Simulation summary

RPBE predicts that Sc2O2Te (I4/mmm) has a theoretical energy gap of 0.16 eV.
PBEsol predicts that Ti3Hf2C2N3 (Imm2) (-1% biaxial strain in the (001) plane) has a theoretical energy gap of 0.00 eV.